[ωB97M-V//ωB97X-D3(BJ)] gaseous GaMe(OMe)2, name: dimethoxo(methyl)gallium: O 2p character of the vertically ionized orbital = 78 %, H 1s character of the vertically ionized orbital = 14 %, C 2p character of the vertically ionized orbital = 6 %, √⟨r²⟩ of the orbital emptied upon vertical ionization = 2.0 Å
[r2SCAN ΔSCF on r2SCAN+rVV10 geometries] bare CoSi2(111), ending in a Si-Co-Si trilayer, surface Si atom (bonded to 2 Co and Si, and to O of the adsorbate; 0.1 Å above the adsorbate-free surface's top heavy atom) beside adsorbed atomic O, coverage 0.91 per nm² (remark: its lab check passed, but had no case like this; a bond of the surface opens): silicon 2p3/2 electron binding energy below the Fermi level after calibration against a single experimental peak = 99.29 eV, Si 2p3/2 CLS relative to the substrate component = -0.10 eV, Si 2p3/2 XPS shift due to initial-state effects, measured from the substrate's own peak = 0.00 eV, Si 2p3/2 final-state shift vs. the substrate line = -0.10 eV
[r2SCAN ΔSCF on r2SCAN+rVV10 geometries] Ir(111), with a quarter layer of O in fcc hollows (2×2), C atom (in C9H15Pt; bonded to 3 H and Pt; 5.4 Å above the adsorbate-free surface's top heavy atom) of the adsorbed product of the step Pt(MeCp)Me3 → C9H15Pt* + H* (Pt(MeCp)Me3 dissociates at a C-H bond of the ring's methyl), coverage 0.98 per nm² (remark: not checked against measurements; the product may have lower forms): initial-state part of the C 1s shift (relative to C bonded to 3 H and Pt in gaseous Pt(MeCp)Me3, after adding the adsorbate-free surface's work function) = 2.33 eV
[ωB97X-D3(BJ)] intermediate formed when Al(CH3)2Cl undergoes gas-phase ligand exchange with AlH3 to yield AlH(CH3)Cl and AlH2(CH3), singlet, with both the old and the new bonds: separation of the aluminum and carbon atoms between which the reaction forms a bond = 2.13 Å, Mayer bond index of the Al-C bond that the reaction creates = 0.59
[optB88-vdW//rev-vdW-DF2] CH3NC(CH2)NCH3* -> CH3NC(CH2)NCH2* + H* on RhSi(011) with the MnP structure, Si-terminated, in the b < a < c setting (remark: the same calculation in rev-vdW-DF2 missed its lab check): activation energy from the adsorbed reactant = 1.08 eV
[LDA] V- and N-doped o-Hf0.5Zr0.5O2 (Pca2₁), V on 6.25% of cation sites and N on 3.12% of anion sites, stress-free, one quasi-random Hf15Zr15V2O62N2 cell, single domain, axis 1 the long one and 3 along the polarization as counted from fluorite (remark: not checked against measurements): piezoelectric coefficient e31 = -4.46 C m⁻², piezoelectric coefficient e32 = -3.38 C m⁻², piezoelectric coefficient e15 = -0.91 C m⁻², piezoelectric coefficient e24 = 0.31 C m⁻²
[DD-PBE0 on HSE06 geometries] Si, C on a lattice site paired with the Cr interstitial (C_Si–Cr_i), charge 0, spin 2, about Cs symmetry, nucleus: Si with 4 Si at 2.36 Å, 3.3 Å from the atom with the most spin: local spin population from Voronoi analysis = 0.021 electrons
[RPBE on rescaled r2SCAN geometries] Ta (space group Im-3m, #229), free-standing 1.33 nm diameter [110] nanowire, 36 atoms per repeat, 300 K, current along the wire (remark: not checked against measurements; functionals differ widely on its moments; the k-mesh may miscount a channel): conductance in the ballistic limit = 10.5 G₀, G_ballistic/A = 0.574 ×10¹⁵ S/m², per-area ballistic conductance ratio (G/A)/(G/A)_bulk = 0.341, CRTA conductivity divided by the bulk value at identical τ = 0.124, percentage of ballistic conductance carried by majority-spin electrons = 49 %
[ωB97X-D3(BJ)] transition state of the gas-phase silylation Ru(dmpd)2 + SiH4 → Ru(SiH3)(dmpd) + Hdmpd, singlet path; Hdmpd: 2,4-dimethyl-1,3-pentadiene, dmpd: 2,4-dimethylpentadienyl: length of the developing hydrogen–carbon bond = 1.57 Å, Mayer's bond order for the nascent hydrogen-carbon bond = 0.29
[RPBE//rev-vdW-DF2] reaction cyclo[CH2CH2CH2CHCHCH]* → chd* + H* on Si-terminated TiSi(210) (axes b < c < a), chd: 1,3-cyclohexadiene (remark: not checked against measurements): reaction energy for separately adsorbed reactants and products = 0.48 eV
[rev-vdW-DF2//r2SCAN+rVV10] clean Ru(0001) surface, reaction C4H7O* + H2 → butanal + H* at a full inhibitor layer of butanal (bound by butanal → C4H7O* + ½ H2; 3.8 per nm²), 1.57 nm² cell (remark: r2SCAN+rVV10 missed its lab check on layers' densities and losses; includes a rearrangement of the surface; the adsorbed molecule has a nearly broken bond): E_a from the adsorbed state = 0.04 eV
[HSE06 on r2SCAN geometries] InGaZnO4 with an amorphous structure, O atom (bonded to 1 In, 1 Ga and 2 Zn; 2.65 Å from the defect) at an O vacancy (charge +2; the missing O was bonded to 1 In, 1 Ga and 2 Zn; nearest metals Zn at 1.9 Å, Ga at 2.4 Å, Zn at 2.5 Å, In at 2.6 Å and Ga at 3.4 Å) (remark: such values missed their lab check; a learned potential made the glass; includes a lasting rearrangement of the glass; the sign means little, as η is near 1): C_Q (e²qQ/h) of ¹⁷O = 3.33 MHz
[ωB97M-V//ωB97X-D3(BJ)] gas-phase dissociative electron attachment e⁻ + AlMe2(nPr) → AlMe(nPr) + CH3⁻ (remark: not checked against measurements): thermochemical onset at 0 K = 3.60 eV
[PBEsol] layered hexagonal (held flat) AlN with In on 4.17% of the cation sites, stress-free, one quasi-random Al46In2N48 cell (remark: not checked against measurements): energy above the wurtzite phase = 213.4 meV per formula unit
[r2SCAN ΔSCF] monoclinic HfO2 (space group P21/c), Br on O's site, charge +1, on the O site with 3 Hf at 2.04 to 2.14 Å, atom: O with 4 Hf at 2.02 to 2.27 Å, 4.4 Å from the defect (remark: such values missed their lab check): O 1s core-level shift relative to the same site in the perfect crystal = 0.66 eV, ΔE_B(O 1s) relative to the perfect-crystal O site average = 0.90 eV, initial-state contribution to the O 1s core-level shift relative to the same site in the perfect crystal = 0.60 eV, final-state contribution to the O 1s core-level shift relative to the same site in the perfect crystal = 0.06 eV
[PBE0-D3(BJ)//ωB97X-D3(BJ)] gaseous NH, name: imidogen (remark: not checked against measurements): ionization energy without geometry relaxation = 13.74 eV, vertical electron affinity (VEA) = 0.23 eV, adiabatic electron affinity (EA_a) = 0.23 eV, negative-ion vertical detachment energy = 0.23 eV
[r2SCAN] Au (space group Fm-3m, #225), Ti on Au's site at the coherent twin boundary on (111) (remark: not checked against measurements): ΔE_seg (site adjacent to the fault plane, nearest position, negative = segregation favored) = 0.075 eV, E_seg at the most stable site near the fault, negative for binding = 0.011 eV
[PBEsol] WSi2 (space group I4/mmm, #139), C11b structure, in biaxial tension in (100), equal strains in the plane, free along its normal (remark: past the first instability in r2SCAN): average in-plane true stress at 10% biaxial strain = 30.5 GPa, average in-plane true stress at 11.2% biaxial strain = 31.1 GPa, average in-plane true stress at 12% biaxial strain = 31.0 GPa, average in-plane true stress at 12.5% biaxial strain = 30.3 GPa, average in-plane true stress at 13% biaxial strain = 28.7 GPa, average in-plane true stress at 14% biaxial strain = 23.8 GPa
[HSE06-D3(BJ)//r2SCAN+rVV10] bare Si0.5Ge0.5(100), with buckled dimers (p(2×2)), etch step CCl4(g) → CCl2 (near the surface, with no covalent bond to it) + Cl (on 1 Ge) + Cl (on 1 Si) (CCl4 breaking its C-Cl bond), 1.22 nm² cell (remark: not checked against measurements; one random arrangement of the alloy): adsorption energy ΔE_ads of the unreacted species (more negative = more strongly bound) = -0.38 eV, product energy relative to the separated reactants = -1.73 eV
[RPBE//r2SCAN+rVV10] clean Mo(100) surface after uptake of 15.2 N atoms/nm², reaction N(g) → N(surface), 0.79 nm² cell (remark: r2SCAN+rVV10 missed its lab check; a rebuilt layer, which a real surface needn't reach; r2SCAN+rVV10's magnetism here may be an artefact): coverage-averaged reaction energy, 0 → this coverage = -6.03 eV
[r2SCAN] amorphous oxide with a metal composition of In:Ga:Zn = 10:1:1, In atom (bonded to 4 O; 3.68 Å from the defect) at interstitial H (charge -1; as H on metal; nearest metals In at 1.8 Å, In at 1.9 Å, Ga at 3.1 Å, Ga at 3.3 Å and In at 3.3 Å) (remark: not checked against measurements; a learned potential made the glass; usually not the lowest form at this charge; includes a lasting rearrangement of the glass; without the cell's charged background, about 0.2 eV higher per unit of positive charge; with the core hole its sign may differ): initial-state In 1s core-level shift (CLS) from the mean In binding energy in the defect-free film = 0.41 eV, In 1s binding energy shift without final-state effects, relative to the same atom in the absence of the defect = 0.01 eV
[B2GP-PLYP-D3(BJ)//ωB97X-D3(BJ)] gas-phase dissociative electron attachment e⁻ + AlMe3(AsH3) → AlMe2(AsH3)⁻ + CH3 (remark: not checked against measurements): thermochemical onset at 0 K = 2.84 eV
[PBEsol] NiAl (space group Pm-3m, #221), randomly placed Al vacancies, 11.8 per 100 lattice sites, or 24% of the Al sites (remark: many defects may have changed form on relaxing; not fully relaxed): ρ = 6.08 g/cm3, (V − V_perfect)/V_perfect at equal number of lattice sites (uncertainty ≥ 0.5 pp) = -7.1 %
[ωB97M-V//r2SCAN+rVV10] methylated amorphous SiO2 (a model of SiOCH), with 2.8 Si-CH3 and 1.4 OH per nm², reaction [C8H17O3P]H* + Ru(EtCp)2 → [C8H17O3P]Ru(EtCp)* + EtCpH (Ru(EtCp)2 = bis(ethylcyclopentadienyl)ruthenium) at a full inhibitor layer of octylphosphonic acid (bound by OctPO3H2 + OH* → PC8H18O3* + H2O; 0.7 per nm²), 1.45 nm² cell (remark: not checked against measurements; an unconfirmed saddle; one patch of a glass that a learned potential made; the slab may have a lower form): E_TS relative to the separated reactants = 1.54 eV, E_a from the adsorbed state = 2.57 eV